Compound & Space group & Functional & Result \\
\hline
MnAu2 & No. 139 & DFT (r2SCAN) & volume 16.7 A^3/atom \\
Sc4SbTe4 & C2/m & the RPA on formation and cohesion (on r²SCAN's orbitals) & cohesive energy in the random-phase approximation 4.36 eV per atom; compound formation energy from RPA total energies -1.32 eV per atom \\
LiPdGa2 & Fm-3m & r²SCAN+rVV10 & heat of formation -0.52 eV per atom \\
K2MnSn3O8 & No. 160 & hybrid DFT (HSE06) & maximum local magnetic moment 4.17 Bohr magnetons; net magnetization 0.00 T; energy by which FM order is favored over the best competing order -2 meV per magnetic atom \\